A neutral Pd interstitial in Pd3Zn2O8 (space group C2/m) (26-atom cell, from the pure elements) was studied in DFT (PBEsol), where its energy of formation equals 2.28 eV.
Within optB88-vdW, H2NiC2N4 (space group Pnnm) is found to have a largest local magnetic moment (spin contribution) of 1.480 μ_B.